First-principles data

low-density a-InGaZnO₄ model with ρ = 5.53 g·cm⁻³, O atom (of a hydroxyl; neighbours Ga at 1.88 Å (which has 4 O), In at 2.18 Å (5 O); H at 0.988 Å; 0.99 Å from the defect) at interstitial H (charge +1; as a hydroxyl; nearest metals Ga at 2.3 Å, In at 2.8 Å, In at 2.9 Å, In at 3.2 Å and In at 3.3 Å), spectral broadening 1 eV, measured ZnO peak used as the energy calibration standard
functional: LAK with a full core hole on r2SCAN geometries
remark: such values missed their lab check; a learned potential made the glass
onset of the O K-edge absorption (where the cross-section reaches 0.25 Mb): 533.44 eV
centroid of the O K-edge absorption (over 528 to 548 eV): 539.51 eV
peak energy of the O K-edge absorption (1st of 4 peaks): 535.7 eV
peak energy of the O K-edge absorption (2nd of 4 peaks): 537.4 eV
peak energy of the O K-edge absorption (3rd of 4 peaks): 538.8 eV
peak energy of the O K-edge absorption (4th of 4 peaks): 541.3 eV

amorphous InGaZnO_x (In/Ga/Zn molar ratio 4/2/3), O atom (neighbours Ga at 1.93 Å (which has 4 O), Zn at 1.94 Å (3 O), Zn at 2.00 Å (4 O), Zn at 2.16 Å (4 O); 2.61 Å from the defect) at an O vacancy (charge +2; the missing O was bonded to 2 In and 2 Zn; nearest metals Zn at 2.3 Å, In at 2.5 Å, Zn at 2.6 Å, In at 3.1 Å and In at 3.3 Å), spectral broadening 1 eV, measured ZnO peak used as the energy calibration standard
functional: r2SCAN with half a core hole
remark: such values missed their lab check; a learned potential made the glass
onset of the O K-edge absorption (where the cross-section reaches 0.25 Mb): 532.23 eV
centroid of the O K-edge absorption (over 528 to 548 eV): 538.73 eV
peak energy of the O K-edge absorption (1st of 4 peaks): 534.6 eV
peak energy of the O K-edge absorption (2nd of 4 peaks): 538.1 eV
peak energy of the O K-edge absorption (3rd of 4 peaks): 542.0 eV
peak energy of the O K-edge absorption (4th of 4 peaks): 546.7 eV

amorphous indium zinc oxide with an atomic In:Zn ratio of 1:1, O atom (neighbours Zn at 1.90 Å (which has 4 O), Zn at 2.04 Å (4 O), In at 2.11 Å (6 O), In at 2.21 Å (6 O)), defect-free quenched configuration #1, spectral broadening 1 eV, measured ZnO peak used as the energy calibration standard
functional: LAK with a full core hole on r2SCAN geometries
remark: such values missed their lab check; a learned potential made the glass
onset of the O K-edge absorption (where the cross-section reaches 0.25 Mb): 531.77 eV
centroid of the O K-edge absorption (over 528 to 548 eV): 538.61 eV
peak energy of the O K-edge absorption (1st of 2 peaks): 535.3 eV
peak energy of the O K-edge absorption (2nd of 2 peaks): 538.3 eV

amorphous In-Zn oxide (In:Zn = 1:3), O atom (neighbours Zn at 1.91 Å (which has 5 O), Zn at 1.99 Å (4 O), Zn at 2.05 Å (4 O), In at 2.11 Å (5 O)), defect-free, quenched sample 4, 1 eV broadening, energy scale calibrated to ZnO's measured peak
functional: r2SCAN with half a core hole
remark: such values missed their lab check; a learned potential made the glass
onset of the O K-edge absorption (where the cross-section reaches 0.25 Mb): 531.45 eV
centroid of the O K-edge absorption (over 528 to 548 eV): 539.00 eV
peak energy of the O K-edge absorption (1st of 3 peaks): 534.0 eV
peak energy of the O K-edge absorption (2nd of 3 peaks): 536.4 eV
peak energy of the O K-edge absorption (3rd of 3 peaks): 539.5 eV

amorphous InGaZnO_x (In/Ga/Zn molar ratio 1/1/4), O atom (neighbours Ga at 1.85 Å (which has 4 O), Zn at 1.90 Å (4 O), Zn at 1.97 Å (4 O)), defect-free quenched configuration #2, spectral broadening 1 eV, measured ZnO peak used as the energy calibration standard
functional: LAK with a full core hole on r2SCAN geometries
remark: such values missed their lab check; a learned potential made the glass
onset of the O K-edge absorption (where the cross-section reaches 0.25 Mb): 532.21 eV
centroid of the O K-edge absorption (over 528 to 548 eV): 538.45 eV
peak energy of the O K-edge absorption (1st of 2 peaks): 534.2 eV
peak energy of the O K-edge absorption (2nd of 2 peaks): 543.4 eV

amorphous InGaZnO_x (In/Ga/Zn molar ratio 10/1/1), O atom (neighbours In at 2.06 Å (which has 5 O), In at 2.09 Å (6 O), In at 2.10 Å (5 O)), defect-free quenched configuration #1, spectral broadening 1 eV, measured ZnO peak used as the energy calibration standard
functional: r2SCAN with a full core hole
remark: such values missed their lab check; a learned potential made the glass
onset of the O K-edge absorption (where the cross-section reaches 0.25 Mb): 531.33 eV
centroid of the O K-edge absorption (over 528 to 548 eV): 538.14 eV
peak energy of the O K-edge absorption (1st of 4 peaks): 533.0 eV
peak energy of the O K-edge absorption (2nd of 4 peaks): 535.7 eV
peak energy of the O K-edge absorption (3rd of 4 peaks): 539.2 eV
peak energy of the O K-edge absorption (4th of 4 peaks): 543.7 eV

amorphous InGaZnO_x (In/Ga/Zn molar ratio 5/1/6), O atom (neighbours Zn at 1.94 Å (which has 5 O), In at 2.04 Å (6 O), In at 2.18 Å (4 O); 3.98 Å from the defect) at an O vacancy (charge 0; the missing O was bonded to 2 In, 1 Ga and 1 Zn; nearest metals Ga at 1.6 Å, In at 1.8 Å, Zn at 2.3 Å, In at 2.7 Å and In at 3.5 Å), spectral broadening 1 eV, measured ZnO peak used as the energy calibration standard
functional: LAK with a full core hole on r2SCAN geometries
remark: such values missed their lab check; a learned potential made the glass
onset of the O K-edge absorption (where the cross-section reaches 0.25 Mb): 531.05 eV
centroid of the O K-edge absorption (over 528 to 548 eV): 538.36 eV
peak energy of the O K-edge absorption (1st of 4 peaks): 532.6 eV
peak energy of the O K-edge absorption (2nd of 4 peaks): 534.0 eV
peak energy of the O K-edge absorption (3rd of 4 peaks): 541.0 eV
peak energy of the O K-edge absorption (4th of 4 peaks): 543.9 eV

amorphous InGaZnO_x (In/Ga/Zn molar ratio 2/1/1), O atom (neighbours Ga at 1.88 Å (which has 4 O), Zn at 1.94 Å (4 O), Zn at 2.03 Å (4 O), Ga at 2.23 Å (5 O)), defect-free quenched configuration #1, spectral broadening 1 eV, measured ZnO peak used as the energy calibration standard
functional: r2SCAN with a full core hole
remark: such values missed their lab check; a learned potential made the glass
onset of the O K-edge absorption (where the cross-section reaches 0.25 Mb): 532.56 eV
centroid of the O K-edge absorption (over 528 to 548 eV): 538.28 eV
peak energy of the O K-edge absorption (1st of 2 peaks): 534.8 eV
peak energy of the O K-edge absorption (2nd of 2 peaks): 537.3 eV